Simulation summary

Task: estimate the HSE06 + one-dimensional multiphonon theory result for K on Al's site in wurtzite AlN in P63mc (net spin 1 μB at charge -1 and 0 μB at charge -2) (remark: the carrier changes its orbital on the way; from an extrapolated curve; other routes probably dominate; such values missed their lab check badly, and real capture can be far faster).
Answer: direct multiphonon hole capture cross-section at 300 K, charge state -2 1.9e-18 cm², direct multiphonon hole capture cross-section at 150 K, charge state -2 1.3e-18 cm², direct multiphonon hole capture cross-section at 450 K, charge state -2 4.8e-18 cm², direct multiphonon rate coefficient for hole capture at T = 300 K into the defect with initial charge q = -2 1.8e-11 cm³/s and activation energy of the hole capture cross section near 300 K for charge state -2 0.04 eV

Task: estimate the harmonic transition-state theory on RPBE//rev-vdW-DF2 result for the reaction CoCp(CO)2* → Co(cyclo[CCHCHCHCH])(CO)2* + H* on Co/Si-terminated CoSi(100) precovered with 14.1 Si per nm² (1.56 nm² cell) (remark: the surface itself rearranges; the barrier may be too high, as the path starts above the reactants' lowest state; may be too fast, as any rise to the separated fragments isn't counted; the reactant is unbound in this method, so this means little).
Answer: log10 k<sub>f</sub>(200 °C) in s⁻¹ 5.4, log10 k<sub>f</sub>(300 °C) in s⁻¹ 7.0 and log10 k<sub>f</sub>(400 °C) in s⁻¹ 8.1

Q: What does DD-RSH-CAM give for a substitutional Er impurity at the In site in bixbyite In<sub>2</sub>O<sub>3</sub> (on the 24d site with 6 O neighbours at a mean 2.19 Å) (remark: a further charge may be stable)?
A: The only stable charge state is 0.00 e.

Task: estimate the DFT (r2SCAN) result for a substitutional vanadium impurity at the Al site in PtAl<sub>2</sub> in Fm-3m.
Answer: q<sub>Bader</sub>(V) 1.17 e, V site moment, m(V) 2.04 Bohr magnetons, relaxation volume ΔV<sub>rel</sub> 0.9 Å3, shortest V-Pt interatomic distance 2.56 Å and shortest V-Al interatomic distance 2.96 Å

Task: estimate the harmonic transition-state theory on r2SCAN+rVV10//rev-vdW-DF2 result for the reaction Rh(CH2CHCH2)(CO)2* → Rh(CH2CHCH2)(CO)* + CO* on Si-terminated MnP-type RhSi(011) (axes b < a < c) precovered with 7.6 I per nm² (1.58 nm² cell) (remark: the same calculation in rev-vdW-DF2 missed its lab check on clean surfaces' barriers; an adsorbed state may be short-lived; may be too fast, as any rise to the separated fragments isn't counted).
Answer: log10 k<sub>f</sub>(200 °C) in s⁻¹ 1.1, log10 k<sub>f</sub>(300 °C) in s⁻¹ 3.3 and log10 k<sub>f</sub>(400 °C) in s⁻¹ 4.8

Q: What does DFT (r2SCAN) give for a substitutional Rh impurity at the Ga site in zincblende GaAs (net spin 1 μB at charge +1 and 2 μB at charge 0) (remark: the spin is unsure; such values missed their lab check)?
A: The Franck–Condon shift d<sub>FC</sub> in charge state +1, from the geometry of charge state 0 is 0.10 eV, the Huang-Rhys parameter for charge state +1, from the relaxed geometry of charge state 0 is 7.5, the effective mode energy in charge state +1, one-dimensional +1/0 configuration coordinate is 13 meV, the Franck–Condon shift d<sub>FC</sub> in charge state 0, from the geometry of charge state +1 is 0.11 eV, the Huang-Rhys parameter for charge state 0, from the relaxed geometry of charge state +1 is 7.7 and the effective mode energy in charge state 0, one-dimensional +1/0 configuration coordinate is 13 meV.

Task: estimate the r2SCAN on HSE06 geometries result for a pair made of a substitutional Mg dopant and a substitutional Sn dopant in cubic diamond (C) (charge +1, spin 1/2, about Cs symmetry, nucleus: Mg with 9 C at 1.83 to 2.07 Å and 1 Sn at 2.26 Å, part of the defect, 3.71 Å from the atom with the most spin).
Answer: ²⁵Mg nuclear quadrupole coupling constant -8.23 MHz and Voronoi atomic spin population ρ 0.014 electrons

Q: What does optB88-vdW on rev-vdW-DF2 geometries give for an ordered monolayer of the sulfonic acid C6H6O3S (R-SO3H → RSO3* + H*, R = phenyl, H* on a surface anion) on bare RuO2(110) (3.4 molecules per nm², 2 per cell) (remark: this kind of calculation missed its lab check; r2SCAN+rVV10's magnetism here may be an artefact; such changes were mostly too negative; noisy by about 0.05 eV; without spin, though the layer may be magnetic)?
A: The work function shift ΔΦ on coating is -0.85 eV.

Task: estimate the ωB97M-V//r2SCAN+rVV10 result for the reaction Hf-N-H* + TiCl4 → Hf-N-TiCl3* + HCl (next cycle's ligand exchange; following N-H* + HfCl4 → N-HfCl3* + HCl and then N-HfCl3* + NH3 → N-HfCl2(NH2)* + HCl and then N-HfCl2(NH2)* + NH3 → N-HfCl(NH2)2* + HCl and then N-HfCl(NH2)2* + NH3 → N-Hf(NH2)3* + HCl; the grafted Hf is bonded to one N and two NH2 of the surface) on β-Si<sub>3</sub>N<sub>4</sub>(0001) bearing 6.0 NH<sub>2</sub> groups and 6.0 NH groups per nm² (1.50 nm² cell) (remark: not checked against measurements).
Answer: E<sub>ads</sub> of the unreacted molecule (negative = bound) -2.29 eV, reaction energy from separated reactants to separated products -1.13 eV, reaction energy at the most stable site found, from separated reactants to separated products -1.21 eV, pre-desorption reaction energy, from separated reactants to adsorbed products -2.15 eV and ΔE<sub>des</sub> of the gaseous product 1.02 eV

Q: What does hybrid DFT (HSE06) give for interstitial W in wurtzite GaN (charge +2, spin 1, about Cs symmetry, nucleus: Ga with 4 N at 1.90 to 2.00 Å, 2.84 Å from the atom with the most spin, mean of 2 alike)?
A: The C<sub>Q</sub>(⁶⁹Ga) is -23.6 MHz, the electric field gradient asymmetry parameter is 0.50, the Voronoi atomic spin population ρ is 0.015 electrons, the site-projected net spin of s character (PAW sphere) is 0.003 electrons, the net p-electron spin within the atom's projector augmented-wave sphere is -0.002 electrons and the d contribution to the site's PAW-sphere spin magnetisation is 0.008 electrons.

Q: What does rev-vdW-DF2 give for a 6-atom Pd cluster on α-cristobalite SiO2(101) with 2.4 OSiMe3 and 2.4 OH per nm² (lowest form found, unreacted with the surface) (remark: the same calculation in r2SCAN+rVV10 missed its lab check; may include a change of the surface itself; an atom lies within the surface; rests on an intact structure that is metastable against reacting with the surface)?
A: The cluster binding energy per atom vs. separated adatoms on the surface (positive = bound) is 0.72 eV, the single-atom removal energy, referenced to an isolated adatom on the surface is 1.06 eV, the energy to split into supported clusters of 4 and 2 atoms is 1.76 eV and the energy to split into supported clusters of 3 and 3 atoms is 2.38 eV.

Task: estimate the PBEsol ΔSCF on r2SCAN+rVV10 geometries result for a surface Ta atom (bonded to 10 Ta, and to Si of the adsorbate; level with the adsorbate-free surface's top heavy atom) beside reacted SiF4 (split into F3Si (on Ta) and F (on Ta)) on clean Ta(110) (coverage 0.81 per nm²) (remark: its lab check passed, but had no case like this; other products may be lower).
Answer: Ta 4f7/2 BE (vs. E<sub>F</sub>, one-point calibration to experiment) 21.64 eV and Ta 4f7/2 binding energy shift relative to the substrate peak 0.08 eV

Q: What does DFT (r2SCAN) give for an O atom (neighbours Ga at 1.81 Å (which has 3 O), Zn at 1.95 Å (4 O), In at 2.08 Å (6 O); 3.07 Å from the defect) at an O vacancy holding one H (charge 0; as H on metal; the missing O was bonded to 2 Ga and 1 Zn; nearest metals Ga at 1.7 Å, Ga at 1.8 Å, Zn at 2.0 Å, Zn at 3.8 Å and In at 3.8 Å) in non-crystalline InGaZnO<sub>4</sub> (remark: a learned potential made the glass; it may ionize in a larger cell; this form is never the stable one in HSE06)?
A: The spin-up minus spin-down s-electron count in the atomic PAW sphere is 0.003 electrons and the α minus β p-electron population in the atom's PAW sphere is 0.038 electrons.

Q: What does RPBE on rescaled r2SCAN geometries give for an added fluorine atom in amorphous W<sub>2</sub>N (mean over cells, most stable site half filled in equilibrium with ideal F2 gas) (remark: not checked against measurements; a cell of the glass isn't fully settled; a most stable site has a host atom moved to another place, and a lower one may have been missed; the glass itself settled at a site, which makes this unsure; a learned potential made the glass)?
A: The log₁₀[p<sub>gas</sub>(25 °C)/bar] is -75.7, the log₁₀[p<sub>gas</sub>(100 °C)/bar] is -58.8 and the log₁₀[p<sub>gas</sub>(400 °C)/bar] is -29.0.

Q: What does rev-vdW-DF2 give for the band of the rock of CH3 bonded to Si (mixed with the Si-O stretch of OH bonded to Si; the highest in wavenumber of 3 such; 3 modes per cell) at the reacting site after the step O-H* + SiMe3(NMe2) → O-SiMe3* + HNMe2 on OH/4H-SiC(0001) (1 ML, Si on-top sites) (1.0 nm² cell) (remark: not checked against measurements; an idealized termination; the product may have lower forms)?
A: The absolute IR intensity A per cell (E-field perpendicular to the surface) is 63 km/mol.

Q: What does r2SCAN on HSE06 geometries give for a pair made of a substitutional F impurity at the O site and interstitial H in zircon-type ZrSiO<sub>4</sub> (charge +1, spin 1/2, about C1 symmetry, nucleus: Zr with 7 O at 2.12 to 2.49 Å and 1 F at 2.35 Å, with the most spin) (remark: hardly checked against measurements for such a metal; this charge is never the stable one; the orbital term is left out, and may be large; the isotropic part lacks core polarization; in a test radical the isotropic part was over 25% off the all-electron value)?
A: The b(⁹¹Zr) (axial hf coupling, A∥ = a + 2b) is 23.6 MHz.